Relaxed structures from a DFT study of C on O's site next to Hf on Zr's site in ZrO2 (P21/c); on the O site with 3 Zr at a mean 2.09 Å

They can include metastable forms, forms that only their symmetry keeps from distorting, and reference structures, such as a clean host or a free molecule. Many lattices were held, and may come from another functional. Learned potentials proposed many of the starting structures, and made any amorphous part.

A supercell with the defect (1 C, 1 Hf, 95 O and 47 Zr atoms, charge +1, net moment 1 μB), relaxed in HSE06:
144
Lattice="-4.2917 -10.4497 -5.2508 4.2917 -10.4497 5.2508 -11.1685 5.2249 5.2802" pbc="T T T"
Zr -3.363 -10.207 -3.704
O -4.947 -9.114 -2.741
O -4.496 -11.805 -2.495
O -4.519 -6.584 -2.506
O -7.765 -9.56 -1.862
O -2.618 -14.775 -1.846
O -2.618 -9.556 -1.827
O -2.707 -4.451 -1.806
Zr -6.057 -10.665 -1.539
Zr -6.088 -5.468 -1.516
Zr -3.813 -13.286 -1.09
Zr -8.972 -8.076 -1.097
Zr -3.827 -8.06 -1.092
O -2.107 -17.364 -0.772
O -2.111 -12.161 -0.788
O -7.257 -12.148 -0.803
O -2.093 -6.976 -0.796
O -12.448 -6.918 -0.762
O -7.281 -6.933 -0.762
O -0.171 -19.557 -0.085
O -5.385 -14.409 -0.127
O -0.22 -14.383 -0.129
O -10.541 -9.178 -0.111
O -5.393 -9.19 -0.122
O -0.228 -9.173 -0.105
O -10.539 -3.953 -0.107
O -5.43 -4.001 -0.092
O -0.249 -3.946 -0.129
O -4.932 -11.721 0.125
O -10.098 -6.501 0.145
O -4.926 -6.511 0.129
O -3.03 -3.424 0.68
O -3.059 -13.969 0.79
O -8.192 -8.76 0.776
O -3.064 -8.725 0.806
O -13.317 -3.509 0.82
O -8.205 -3.53 0.795
Zr -1.342 -18.052 1.11
Zr -6.492 -12.83 1.104
Zr -1.368 -12.831 1.096
Zr -11.654 -7.616 1.124
Zr -6.496 -7.616 1.114
Zr -1.356 -7.606 1.097
Zr -11.619 -2.391 1.135
Zr -6.497 -2.407 1.109
Zr -1.294 -2.444 1.137
Zr -4.261 -15.456 1.534
Zr 0.915 -15.471 1.525
Zr -9.401 -10.214 1.542
Zr -4.262 -10.227 1.527
Zr -9.4 -5.011 1.547
Zr -4.238 -4.978 1.504
Zr 0.921 -5.02 1.519
Zr -4.24 0.203 1.506
Zr 0.844 -10.202 1.561
O -2.499 -0.898 1.737
O -2.579 -11.345 1.833
O -2.528 -6.085 1.809
O -2.561 -16.584 1.851
O -7.704 -11.355 1.864
O -7.727 -6.182 1.908
O -12.851 -6.131 1.873
O -7.693 -0.911 1.862
O -5.822 -14.327 2.509
O -0.686 -14.336 2.497
O -10.97 -9.107 2.521
O -5.821 -9.092 2.523
O -0.656 -9.11 2.501
O -10.959 -3.895 2.538
O -5.805 -3.88 2.511
O -0.656 -3.874 2.497
O -5.812 1.333 2.507
O -0.298 -11.796 2.737
O -5.352 -1.339 2.746
O -5.368 -17.024 2.768
O -10.506 -11.779 2.771
O -5.368 -11.783 2.759
O -10.516 -6.57 2.789
O -0.216 -6.564 2.756
O -5.352 -6.544 2.751
O -10.506 -1.358 2.777
O -8.637 -14.765 3.426
O -3.492 -14.775 3.419
O -8.608 -9.488 3.419
O -3.496 -9.543 3.426
O 1.712 -9.507 3.397
O -8.609 -4.296 3.405
O -3.453 -4.287 3.367
O -8.631 0.91 3.436
C 2.216 -12.202 3.577
Zr -6.93 -15.898 3.748
Zr -6.918 -10.653 3.734
Zr -1.81 -10.677 3.741
Zr -6.924 -5.437 3.75
Zr -1.775 -5.448 3.732
Zr -6.922 -0.222 3.74
Zr -12.072 -10.66 3.755
Zr -12.074 -5.449 3.762
Zr -12.102 -0.236 3.753
Hf 0.373 -13.332 4.064
Zr -4.669 -2.825 4.144
Zr -4.687 -13.29 4.157
Zr -9.779 -13.234 4.178
Zr 0.491 -8.052 4.163
Zr -9.832 -8.045 4.201
Zr -4.673 -8.041 4.156
Zr -9.827 -2.851 4.177
Zr -9.848 2.394 4.162
O -2.982 -12.167 4.478
O -8.109 -12.131 4.495
O -2.972 -6.927 4.46
O -8.136 -1.71 4.498
O -8.193 -6.81 4.658
O -1.085 -9.193 5.13
O -6.222 -3.956 5.127
O -6.263 -9.152 5.162
O -0.628 -11.755 5.352
O -10.936 -11.7 5.399
O -5.779 -11.704 5.389
O -10.953 -6.477 5.425
O -5.786 -6.504 5.379
O -0.644 -6.502 5.386
O -10.941 -1.272 5.407
O -5.791 -1.267 5.383
O -11.015 3.98 5.408
O -3.912 -8.739 6.048
O 1.252 -8.74 6.034
O -9.01 -3.631 6.049
O -3.888 -3.515 6.023
O -9.033 -8.778 6.063
O -9.084 1.716 6.052
Zr -7.311 -7.678 6.377
Zr -2.195 -7.626 6.366
Zr -7.347 -2.386 6.359
Zr -5.09 -10.241 6.801
Zr -5.074 -5.002 6.765
O -8.54 -11.358 7.11
O -3.389 -6.125 7.096
O -8.562 -0.926 7.117
O -8.789 -6.453 7.525
O -6.647 -3.863 7.736
O -6.667 -9.127 7.787
O -6.202 -6.541 7.974
Zr -7.629 -5.298 9.039
